DFT results

- monoclinic HfO2, hafnium-site gold, charge -2, spin 1/2, about C1 symmetry, nucleus: Au with 4 O at 2.06 to 2.23 Å, part of the defect and with the most spin: DD-PBE0 on HSE06 geometries local spin population from Voronoi analysis 0.548 electrons
- HfO2 (tetragonal, P42/nmc, (100) orientation) between the Si-terminated (001) faces of two CoSi2 electrodes shorted together, 8 cation planes thick, clamped to the polar phase's lattice, pseudocubic indices, fourfold axis in the plane along the polar phase's long axis, fluorite-type CoSi2 strained to fit the film, abrupt single-domain model: PBEsol on r²SCAN+rVV10 geometries (remark: not checked against measurements; the electrode is strained by up to 5.6%; the film's middle turned polar) energy relative to the same capacitor with the film in the polar phase -1 meV per formula unit
- atomic Al adsorbed on Al/Ir-terminated IrAl(110): rev-vdW-DF2 q_Bader(ads) 1.16 e, ΔΦ (after minus before adsorption) at one adsorbate per 1.02 nm² -0.46 eV, highest unscaled harmonic adsorbate frequency ω_max 312 1/cm
- beta-Ga2O3, gallium-site chromium, charge +2, spin 1/2, on the Ga site with 4 O at a mean 1.84 Å, about Cs symmetry, nucleus: Ga with 6 O at 1.91 to 2.13 Å, 3.44 Å from the atom with the most spin, mean of 2 alike: HSE06 (remark: the isotropic part lacks core polarization) isotropic hyperfine parameter a(⁶⁹Ga) 28.2 MHz, axial hyperfine coupling constant b of ⁶⁹Ga (with A∥ = a + 2b) 2.02 MHz
- 4H-SiC, nitrogen interstitial, net spin moment: 1 μB for charge 0, 0 μB for charge -1, metastable defect configuration for charge -1: DD-r²SCAN + one-dimensional multiphonon theory with HSE06 coupling (remark: such values missed their lab check badly, and real capture can be far faster) electron capture cross section by direct multiphonon emission at 300 K for the defect in charge state 0 7.8e-15 cm²
- reaction MoF6* + H* → MoF5* + HF* on Si-terminated tetragonal MoSi2(112) precovered with 7.3 H per nm², periodic surface cell of 1.24 square nanometres: harmonic transition-state theory on r²SCAN+rVV10//rev-vdW-DF2 (remark: the same calculation in rev-vdW-DF2 missed its lab check on clean surfaces' barriers; the surface itself rearranges; the layer rearranges into a higher form than its reference, and a lower one may exist; a ligand has nearly left the adsorbed molecule; a lower path, on which other bonds change too, may exist; may be too fast, as any rise to the separated fragments isn't counted) log₁₀(k1/s⁻¹), forward step, per site with θ = 1 for each adsorbed reactant, T = 200 °C -12.7, log₁₀(k1/s⁻¹), forward step, per site with θ = 1 for each adsorbed reactant, T = 300 °C -8.0, log₁₀(k1/s⁻¹), forward step, per site with θ = 1 for each adsorbed reactant, T = 400 °C -4.8
- AlCu (C2/m), copper-site tungsten, Cu site, Wyckoff position 4i, nearest neighbor Al at 2.49 Å, β = 125°: PBEsol + defect scattering theory (remark: not checked against measurements) Δρ0,avg/c in the dilute limit 38.5 μΩ cm per at.%
- gaseous AlH2(iBu), name: dihydrido(isobutyl)aluminium: ωB97M-V//ωB97X-D3(BJ) cation energy change on optimisation from the neutral molecule's geometry -0.99 eV